Calculated properties

SiO₂ (Cc, No. 9), applied [010]–[001] shear of +3% | DFT (PBEsol) | strain energy per atom: 1.013 meV atom⁻¹ | tangential stress: 0.729 GPa
Ag3Zn2F7 (I4/mmm), at 8 GPa | DFT (PBEsol) | V/N: 12 Å³/atom